DFT results

We ran B3LYP-D4/C-PCM with 12 explicit outer waters on [Ga(C<sub>5</sub>H<sub>7</sub>NO<sub>4</sub>)(H<sub>2</sub>O)<sub>3</sub>]⁺(aq) (octahedral, singlet, ligand bound by 1 amine N and 2 carboxyl O; ligand, in any protonation state: L-glutamate) and found that its average Ga–O(carboxyl) bond length is 1.982 Å, its average Ga–N(amino) bond distance is 2.060 Å, its average Ga–O<sub>w</sub> bond distance is 2.013 Å, its H-bond count with outer waters (solute as donor) is 6 and its number of H-bonds accepted by the solute from the outer waters is 5.